DFT results

Within DFT-LDA, ZrS2 in R-3m is found to have a calculated VBM–CBM gap of 0.74 eV. In experiments on ZrS2 (P-3m1), the band gap is 1.68 eV (n-type).
Within HSE03, ZrTiNi in P4/nmm (in the unit cell of ZrTiPd) is found to have a calculated VBM–CBM gap of 0.00 eV.
BaSiO₃ in R3̄m ((112̄0) biaxial strain, ε = +2.4%) was studied in rigid-ion Morse (force field), where its energy relative to the unstrained structure equals 12.99 meV atom⁻¹ and its ⟨σ∥⟩ (tension positive) equals 6.800 GPa.
CdHgZn₂Se₄ in Cm (-2% [100] uniaxial strain) was studied in GGA-PBEsol, where its energy relative to the unstrained structure equals 1.750 meV atom⁻¹ and its tension-positive uniaxial stress equals -1.093 GPa.
Within DFT-LDA, Sc₃BiSe₄Te₂ in Cm is found to have a hole effective mass (harmonic mean over directions) of 0.534 m_e.
Within GGA-PBEsol, Cd₃Hg₂Zn₂S₇ in R3m is found to have an elastic Debye temperature θD of 219.6 K.
Cd₂OS in Pnma was studied in r²SCAN, where its calculated VBM–CBM gap equals 0.54 eV.
Within BEEF-vdW, Lu₄NbV₃Si₄ in I4̄2m is found to have a magnetic moment of 0.18 μ_B/atom.
Y₃Ru₂In in P4/mmm ((110) biaxial strain, ε = -1%) was studied in WC, where its density of electronic states g(E) within roughly 0.2 eV on either side of the Fermi level equals 0.546 states/eV per atom.
Al₅As₃Sb₂ in Imm2 ((001) in-plane biaxial strain of +3%, no out-of-plane cell relaxation) was studied in GGA-PBEsol, where its energy relative to the unstrained structure equals 18.80 meV atom⁻¹ and its ⟨σ∥⟩ (tension positive) equals 3.769 GPa.
TiZn₂Sn in P4/mmm was studied in r²SCAN, where its ρλ perpendicular to the c-axis equals 15.94 10⁻¹⁶ Ω m² and its ρ0λ along c equals 16.29 10⁻¹⁶ Ω m².
SnSi6C2Ge5 in R3m was studied in r²SCAN, where its calculated VBM–CBM gap equals 0.00 eV.
L12 Pt₃Ti was studied in LAK, where its Fermi velocity averaged over the Fermi surface equals 2.643 10⁵ m/s.
Within HSE, PbSWO₆ in P3 (in the unit cell of BaSWO₆) is found to have a frequency of the lowest Γ-point optical mode (negative values denote imaginary frequencies) of 45.54 cm^-1.
Mn2CoGa in F-43m (+1.6% biaxial strain in the (111) plane) was studied in LAK, where its density of electronic states g(E) within roughly 0.2 eV on either side of the Fermi level equals 0.609 states/eV per atom, its Fermi velocity averaged over the Fermi surface equals 3.485 10⁵ m/s, its near-EF spin polarization equals -36.53 % and its max. atomic spin moment ms equals 3.674 μB.
Sc₃GaAlN₅ in R3m was studied in r²SCAN, where its calculated Eg^dir equals 3.008 eV.
Within MACE-MPA-0 (machine-learned potential), MgCu₂SiOTe₃ in Cm is found to have a Voigt–Reuss–Hill shear modulus of 16.45 GPa, a Young's modulus (Voigt–Reuss–Hill average) of 43.02 GPa, a Poisson's ratio from the Hill-averaged bulk and shear moduli of 0.308, an aggregate compressional wave velocity VP of 3.399 km/s, a S-wave velocity of the polycrystalline material of 1.792 km/s and an elastic Debye temperature θD of 208.4 K.
Mo₂Ru₃RhSi₂ in I4mm was studied in PET-OMat-S (machine-learned potential) (remark: doubtful: the cell and its end members may not have kept one structure), where its enthalpy of mixing ΔH_mix from the P4/mmm end members MoRu₂Si and MoRh₂Si equals -18.25 meV atom⁻¹.
LaCd₃Al₂ in P6/mmm was studied in r²SCAN, where its density of electronic states g(E) within roughly 0.2 eV on either side of the Fermi level equals 0.526 states/eV per atom, its intraband plasma frequency ωp (isotropic average) equals 4.761 eV, its bare in-plane plasma frequency ωp,ab equals 4.711 eV, its intraband plasma frequency ωp (E ∥ c) equals 4.860 eV, its ρ0λ averaged over transport directions equals 14.48 10⁻¹⁶ Ω m² and its ρλ perpendicular to the c-axis equals 14.54 10⁻¹⁶ Ω m².
Within r²SCAN, SrMgPt2Sn in I-4m2 is found to have a formation enthalpy of -0.88 eV/atom.
Within GGA-PBEsol, Rb₂NaInF₆ in I4/m ((110) biaxial strain, ε = +2.4%) (remark: doubtful: the cell may not be fully relaxed) is found to have a frequency of the lowest Γ-point optical mode (negative values denote imaginary frequencies) of 15.38 cm^-1.
Within HISS, Cu₄Hg₂SiGeS₈ in Pm is found to have an electron effective mass m* of 0.22 m_e.
romarchite (SnO) (uniaxial strain ∥ [110]: -3%, transverse dimensions constant) was studied in optB88-vdW, where its frequency of the lowest Γ-point optical mode (negative values denote imaginary frequencies) equals 107.9 cm^-1.
KCdF₂Br in P4/mmm was studied in DFT-LDA, where its formation enthalpy equals -2.10 eV/atom.
Within DD-r²SCANH, RbKLi2Te2 in P4mm is found to have a calculated VBM–CBM gap of 3.99 eV.
GaVO₄ in Fd3̄m was studied in r²SCAN+D3(BJ)-ATM (remark: doubtful), where its electron effective mass m* equals 2.23 m_e.
Within GGA-PBEsol, MgWRh₂ in P4/mmm is found to have a bulk modulus B of 179 GPa.
Within HSE, LuScIn in P4/nmm (remark: doubtful: it includes the strain energy of another functional's geometry) is found to have a formation enthalpy of -0.40 eV/atom.
InAl₂P₂As in P3m1 (in the unit cell of GaAl₂P₂As) was studied in HSE, where its calculated Eg^dir equals 2.926 eV.
Within GGA-PBEsol, MgZn₂In₂Se₆ in P1 ((100) biaxial strain, ε = +2%) (remark: without LO-TO splitting) is found to have a highest phonon wavenumber at q = 0 (without LO–TO splitting) of 305 cm^-1.
Mg8Cu2AlZn in P422 (-0.5% uniaxial strain along [001]) was studied in GGA-PBEsol (remark: without LO-TO splitting), where its highest phonon wavenumber at q = 0 (without LO–TO splitting) equals 304 cm^-1.
Within GGA-PBEsol, Ti₃S in R3̄c is found to have an elastic stiffness c33 of 162.6 GPa, an elastic stiffness c44 of 17.84 GPa, a Poisson's ratio from the Hill-averaged bulk and shear moduli of 0.388, an aggregate compressional wave velocity VP of 6.176 km/s, a S-wave velocity of the polycrystalline material of 2.642 km/s and an elastic Debye temperature θD of 348.7 K.